DFT results

- tetragonal calcium titanate, +1.5% uniaxial strain along [110]: PBEsol (remark: without LO-TO splitting) highest phonon wavenumber at q = 0 (without LO–TO splitting) 825 cm-1
- Al8PAs5Sb2 (space group R3m), -0.5% biaxial strain in the (11-20) plane: r2SCAN calculated minimum direct band gap 1.082 eV
- V10Fe intermetallic (space group No. 12): r2SCAN density of states within about 0.4 eV of the Fermi energy 1.234 states/eV per atom
- Ta2VMo5 (space group I4/mmm): PET-MAD-S 1.6 (machine-learned potential) (remark: without LO-TO splitting) highest phonon wavenumber at q = 0 (without LO–TO splitting) 246 cm-1
- magnesium tantalum oxide (Mg4Ta2O9) (space group No. 147): PBEsol enthalpy of formation -2.74 eV/atom
- MnIrCoSn intermetallic (space group No. 216): PET-OMat-S (machine-learned potential) (remark: without LO-TO splitting) highest phonon wavenumber at q = 0 (without LO–TO splitting) 211 cm-1
- Fe2Pt7 intermetallic (space group No. 162), +1.5% uniaxial strain along [0001]: WC density of states within about 0.2 eV of the Fermi energy 0.903 states/eV per atom, spin polarisation near the Fermi level -23.32 %, maximum spin magnetic moment on a single atom 3.192 μB
- In5N2P2Sb (space group I-4m2): PBEsol enthalpy of formation 0.08 eV/atom
- ThCr2Si2-type BaRh2As2, -1% uniaxial strain along [001]: PBEsol atomic volume 20.6 Å3/atom
- Pt2NiSn intermetallic (space group No. 123): PBEsol+SOC density of states within about 0.2 eV of the Fermi energy 0.427 states/eV per atom
- CsBe4As3 (space group P4/mmm), +3% uniaxial strain along [001]: HSE06 average strain perpendicular to the loading direction -0.390 %
- C4H8N10S8 (space group P-1): PET-MAD-S 1.6+D3(BJ) (machine-learned potential) (remark: without LO-TO splitting) highest phonon wavenumber at q = 0 (without LO–TO splitting) 3344 cm-1
- Cd5S2Te3 (space group No. 166): PBEsol enthalpy of formation -0.33 eV/atom
- C4H12Cl2CoN20 (space group No. 104), at 8 GPa: r2SCAN+rVV10 magnetic moment per atom 0.03 μB per atom
- ScPd2Al3 intermetallic (space group No. 191): r2SCAN lowest zone-center optical phonon frequency (negative if imaginary) 48.69 cm-1
- Ni4Cd3Al intermetallic (space group No. 139): MACE-MPA-0 (machine-learned potential) enthalpy of formation -0.09 eV/atom
- C15 CaPt2 (space group Fd-3m): r2SCAN+rVV10 density of states within about 0.2 eV of the Fermi energy 0.666 states/eV per atom
- Ga3PAs2 (space group No. 119), on the lattice of In3PAs2: r2SCAN Voigt–Reuss–Hill shear modulus 32.70 GPa, E_Hill 63.88 GPa, elastic modulus C11 66.89 GPa, elastic modulus C12 -5.52 GPa, elastic modulus C13 0.54 GPa, elastic modulus C33 58.29 GPa
- zirconium ruthenium silicide (Zr2RuSi3) (space group No. 194): PBEsol enthalpy of formation -0.85 eV/atom
- calcium carbide (Ca3C) (space group No. 67): r2SCAN density of states within about 0.2 eV of the Fermi energy 0.782 states/eV per atom
- lithium tantalate (space group No. 65): PBEsol electron effective mass 0.50 mₑ
- La5Si2O12 (space group No. 12): r2SCAN ρ 5.742 g/cm^3, mean distance to the closest neighbouring atom 2.080 Å, a 12.64 Å, lattice parameter b 5.809 Å, length of lattice vector c 7.773 Å, lattice parameter β (conventional cell) 107.2 degrees
- In2B2PSb3 (space group P-4m2): N12 atomic volume 23.1 Å3/atom
- MoB (space group I41/amd): r2SCAN a 3.115 Å, length of lattice vector c 16.97 Å, ρ 8.613 g/cm^3, mean distance to the closest neighbouring atom 2.089 Å, shortest Mo–neighbor distance in the first coordination shell 2.313 Å, longest Mo bond length in the first coordination shell 2.509 Å [experiment: a = 3.11, c = 16.97 Å (α, MoB type), density 8.77 g/cm³ (α, tetragonal)]